Calculated properties

Q: What does r²SCAN give for Ru$_{3}$CoSc$_{4}$C$_{8}$ [I-42m, No. 121] (under 3 GPa)?
A: The dilatation ΔV/V is -1.393 %.

Q: What does r²SCAN give for Cd3PtGa3Ge2 [P-62m] (at 9 GPa)?
A: The dilatation ΔV/V is -8.535 %.

Task: estimate the GGA-PBEsol result for Mn$_{3}$CdSe$_{2}$Te$_{2}$ [R3m, No. 160] (under 1.5 GPa) (remark: not the ground state).
Answer: dilatation ΔV/V -3.609 %

Q: What does HSE06+D3 give for Kr [P6$_{3}$/mmc, No. 194] (under 8 GPa)?
A: The dilatation ΔV/V is -47.76 %.

Q: What does GGA-PBEsol give for SnInCu [P4mm, No. 99] (under 1 GPa)?
A: The dilatation ΔV/V is -1.466 %.

Task: estimate the r²SCAN result for Ca6W2N6O [R-3] (at 9 GPa).
Answer: dilatation ΔV/V -8.911 %

Q: What does HSE06+D3 give for CTe$_{2}$ [P4$_{2}$/mnm, No. 136] (under 0.5 GPa)?
A: The dilatation ΔV/V is -10.20 %.

Q: What does HSE give for ZrSrN$_{2}$ [I-42d, No. 122] (under 3 GPa)?
A: The dilatation ΔV/V is -4.056 %.

Task: estimate the r²SCAN result for NaLiBa2Nb4O12 [I4/mmm] (at 3 GPa).
Answer: dilatation ΔV/V -1.987 %

Task: estimate the r²SCAN result for Zr$_{3}$O [P6$_{3}$22, No. 182] (under 20 GPa).
Answer: dilatation ΔV/V -10.84 %

Task: estimate the r2SCAN+D3(BJ) result for C$_{4}$H$_{8}$I$_{4}$Sn [P-42$_{1}$c, No. 114] (under 4.5 GPa).
Answer: dilatation ΔV/V -18.45 %

Q: What does r²SCAN give for Zn$_{2}$NiSc$_{3}$ [P-3m1, No. 164] (under 12 GPa)?
A: The dilatation ΔV/V is -9.972 %.

Q: What does HSE give for Ta$_{2}$Y$_{3}$N$_{5}$O$_{2}$ [I4/mmm, No. 139] (under 15 GPa)?
A: The dilatation ΔV/V is -5.813 %.

Task: estimate the r²SCAN result for Ga4NAs2P [R3m] (at 7.5 GPa).
Answer: dilatation ΔV/V -7.047 %

Task: estimate the HSE result for Al5PSb4 [I-4] (at 3 GPa).
Answer: dilatation ΔV/V -4.306 %

Task: estimate the HSE result for Mg$_{4}$KPAs$_{2}$ [P4/mmm, No. 123] (under 2 GPa).
Answer: dilatation ΔV/V -6.006 %